* half-Heusler SnPtTi (space group F-43m): r²SCAN net Bader charge of platinum -1.91 e